Formula & Symmetry & System & Theory & Remark & Result & measured \\
\hline
V2O5 & #85 & - & DFT-r2SCAN & - & crystallographic density Dx 3.37 g/cm^3; energy above the convex hull of competing phases 32 meV per atom; cohesive energy per atom 5.79 eV per atom & V2O5 (Pmmn): density = 3.4 g/cm³ (given as relative density), cohesive energy = 5.6292 eV per atom (0 K) \\
VWNi2 & P-1 & - & DFT-r2SCAN & - & crystallographic density Dx 11.75 g/cm^3; energy above the convex hull of competing phases 61 meV per atom; cohesive energy per atom 5.61 eV per atom; total DOS at the Fermi energy 0.68 per eV per atom & - \\
MnF4 & #109 & reaction: cathode_Li & the RPA on a reaction (on r2SCAN's orbitals) & - & mean discharge potential against lithium with a lower cut-off of 1.5 V from the random-phase approximation (RPA) 3.47 V & - \\
Ba2SrGe2 & #15 & - & DFT-r2SCAN & - & total magnetic moment per atom 0.00 Bohr magnetons per atom & - \\
Tl2YOsO7 & #65 & - & DFT-r2SCAN & - & cell volume per atom 13.1 Å3/atom & - \\
Sn3SbAs & C2/m & - & r2SCAN+rVV10 & - & formation enthalpy 0.00 eV per atom & - \\
Li2SiO3 & #12 & - & DFT-r2SCAN & - & crystallographic density Dx 3.33 g/cm^3; energy above the convex hull of competing phases 74 meV per atom; cohesive energy per atom 5.38 eV per atom & Li2SiO3 (Cmc21): density = 2.52 g/cm³ \\
Fe5Sn7 & #107 & - & DFT-r2SCAN & - & compression modulus 65 GPa & - \\
Sc3NbO & #221 & - & DFT-r2SCAN & - & formation enthalpy -1.16 eV per atom & - \\
Ta2VBi & #164 & - & r2SCAN+rVV10 & - & formation enthalpy 0.04 eV per atom & - \\
V3(PO4)2 & #212 & - & r2SCAN+U & - & calculated smallest valence-to-conduction band separation at the same k-point 2.84 eV & - \\
Zn2Co3ReAsS7 & #215 & - & DFT-r2SCAN & - & compression modulus 117 GPa & - \\
LiB3C3N2 & #62 & - & SCAN & - & crystallographic density Dx 2.10 g/cm^3 & - \\
Rh2Pd3Bi4 & #59 & - & r2SCAN+rVV10 & - & crystallographic density Dx 12.21 g/cm^3; energy above the convex hull of competing phases 55 meV per atom; cohesive energy per atom 4.10 eV per atom; total DOS at the Fermi energy 0.50 per eV per atom & - \\
Al5As4P & #119 & - & r2SCAN+rVV10 & - & formation enthalpy -0.36 eV per atom & - \\
ScZnIn & #216 & (210)-oriented surface & DFT-r2SCAN & - & γ_surf 1.26 J/m2 & - \\
ThZr5Ni2 & #8 & - & DFT-r2SCAN & - & compression modulus 98 GPa & - \\
Mo3N4 & #58 & - & DFT-r2SCAN & - & total magnetic moment per atom 0.00 Bohr magnetons per atom & - \\
FeGaAlRhO6 & #156 & - & r2SCAN+U & - & maximum local magnetic moment 3.66 Bohr magnetons; μ_0M_s 0.00 T; E(lowest non-FM order) − E(FM) -308 meV per magnetic atom & - \\
Y4O5 & #12 & - & DFT-r2SCAN & - & total magnetic moment per atom 0.00 Bohr magnetons per atom & - \\
BaZr2F10 & C2/c & - & DFT-r2SCAN & - & compression modulus 39 GPa & - \\
Li8Ti5Mn3Co8Ge8 & I-43m & - & DFT-r2SCAN & - & cell volume per atom 12.1 Å3/atom & - \\
CaNb2S6 & #1 & - & DFT-r2SCAN & - & crystallographic density Dx 3.31 g/cm^3; energy above the convex hull of competing phases 63 meV per atom; cohesive energy per atom 4.94 eV per atom; total DOS at the Fermi energy 0.23 per eV per atom & - \\
MoAl & #129 & spin polarisation off & DFT-r2SCAN & - & crystallographic density Dx 6.70 g/cm^3; cohesive energy per atom 4.86 eV per atom; total DOS at the Fermi energy 0.426 per eV per atom & - \\
Mo2TcB2 & #65 & - & DFT-r2SCAN & - & total magnetic moment per atom 0.00 Bohr magnetons per atom & - \\
TiV2S7 & #11 & - & r2SCAN+rVV10 & the magnetic order is undecided & maximum local magnetic moment 1.24 Bohr magnetons; μ_0M_s 0.13 T; absolute value of the spin polarization at EF 82 %; E(lowest non-FM order) − E(FM) 0.0 meV per magnetic atom & - \\
In2HfGeTe6 & P-3m1 & - & r2SCAN+rVV10 & - & cell volume per atom 33.2 Å3/atom & - \\
MgGeBi2 & #122 & (111)-oriented surface & r2SCAN+rVV10 & - & γ_surf 0.52 J/m2 & - \\
VMoO3 & #148 & - & r2SCAN+U & - & compression modulus 210 GPa & - \\
NiCr3O6 & #7 & - & r2SCAN+U & - & crystallographic density Dx 5.38 g/cm^3; energy above the convex hull of competing phases 29 meV per atom; total DOS at the Fermi energy 0.21 per eV per atom & - \\
Ti3VMn2C & Fd-3m & - & DFT-r2SCAN & - & maximum local magnetic moment 2.89 Bohr magnetons; μ_0M_s 0.27 T; absolute value of the spin polarization at EF 30 % & - \\
Cu2Hg2O5 & #2 & - & r2SCAN+rVV10 & - & crystallographic density Dx 9.16 g/cm^3; energy above the convex hull of competing phases 62 meV per atom; cohesive energy per atom 3.18 eV per atom & - \\